DFT results

Q: What does DFT (r2SCAN) give for an Al vacancy near the interface of pseudomorphic Al0.25Ga0.75N on GaN(0001) (3.5 Å into the Al0.25Ga0.75N from interface 2, the N face, (000-1), of GaN against Al0.25Ga0.75N, at a site bonded to 4 N) (remark: one site in one model; one charge is only metastable; the defect moves or rebonds away from this site; the same calculation in HSE06 missed its lab check)?
A: The (+4/+3) charge transition level above the VBM of GaN is -0.49 eV.

Task: estimate the TASK result for a near-interface Ga vacancy, SiO$_{2}$ on the polar faces of GaN (1.2 Å deep in GaN from interface 2, the N-polar (000$\bar{1}$) face of GaN in contact with SiO$_{2}$, 4-fold N coordinated) (remark: one site in one model; a metastable level in HSE06; the defect moves or rebonds away from this site; includes a wider rearrangement of the stack; not converged with the cell's size; the same calculation in HSE06 missed its lab check).
Answer: (0/-1) charge transition level above the VBM of GaN 2.14 eV and (0/-2) charge transition level above the VBM of GaN 1.73 eV

Q: What does TASK give for an N(Si)2 dangling-bond defect near the interfaces of Si$_{3}$N$_{4}$ with the polar faces of GaN (5.3 Å deep in a-Si$_{3}$N$_{4}$ on Ga-face GaN (0001), interface 1) (remark: one site in one model; the same calculation in HSE06 missed its lab check)?
A: The (+1/0) charge transition level above the VBM of GaN is 0.80 eV and the (0/-1) charge transition level above the VBM of GaN is 1.40 eV.

Task: estimate the hybrid DFT (HSE06) result for an interface-adjacent H interstitial in the HfO$_{2}$/GaN(0001) heterostructure (depth 5.1 Å in GaN from interface 2 (N-polar (000$\bar{1}$) GaN/HfO$_{2}$), q = +1: bonded to 1 N, q = -1: bonded to 3 Ga) (remark: one site in one model; this method missed its lab check).
Answer: (+1/-1) charge transition level above the VBM of GaN 3.04 eV, E$_{c}$ − E(+1/-1), GaN 0.17 eV, trap energy E$_{T}$ − E$_{V}$ for the +1/-1 transition, with respect to the a-HfO$_{2}$ valence band 3.67 eV and separation between the amorphous HfO$_{2}$ conduction-band edge and the +1/-1 trap level, E$_{C}$ − E$_{t}$ 1.88 eV

Task: estimate the TASK result for a Ga vacancy decorated with 3 H atoms near the Al$_{2}$SiO$_{5}$/GaN(0001) interface (depth 3.5 Å in the GaN, Ga-polar (0001) face against Al$_{2}$SiO$_{5}$, interface 1) (remark: one site in one model; a metastable level in HSE06; includes a wider rearrangement of the stack; an unsure charge correction; its depth differs with its charge; the same calculation in HSE06 missed its lab check).
Answer: (+5/+4) charge transition level above the VBM of GaN 1.03 eV, (+4/+3) charge transition level above the VBM of GaN 1.56 eV and (+3/+2) charge transition level above the VBM of GaN 1.19 eV

Task: estimate the hybrid DFT (HSE06) result for a single aluminum vacancy near the interface of fully strained Al$_{0.5}$Ga$_{0.5}$N on (0001)-oriented GaN (interface 1 (Ga-polar (0001) GaN vs Al$_{0.5}$Ga$_{0.5}$N), 1.6 Å into Al$_{0.5}$Ga$_{0.5}$N, 4 N nearest neighbours) (remark: one site in one model; a metastable level; the defect moves or rebonds away from this site; this method missed its lab check).
Answer: (+3/+2) charge transition level above the VBM of GaN 1.03 eV, E$_{c}$ − E(+3/+2), GaN 2.19 eV, (+3/+2) charge transition level above the VBM of Al$_{0.5}$Ga$_{0.5}$N 1.35 eV and E$_{c}$ − E(+3/+2), Al$_{0.5}$Ga$_{0.5}$N 2.80 eV

Q: What does DFT (r2SCAN) give for an O vacancy with 2 N in place of 2 O beside it near the interface of Al2O3 on GaN(0001) (0.8 Å deep in a-Al$_{2}$O$_{3}$ on Ga-face GaN (0001), interface 1) (remark: one site in one model; a metastable level in HSE06; its depth differs with its charge; the same calculation in HSE06 missed its lab check)?
A: The (-1/-2) charge transition level above the VBM of GaN is 1.99 eV.